O vacancy filled by one H in amorphous In-Sn-Zn oxide, In:Sn:Zn atomic ratio 1:1:1, charge state +1, H bonded to Sn (1.81 Å), closest O 2.56 Å away from H by r2SCAN (remark: a learned potential made the glass; this method's wavenumbers just missed their lab check) → highest H vibrational frequency in the harmonic approximation 1519 cm-1, Bader charge of H -0.46 e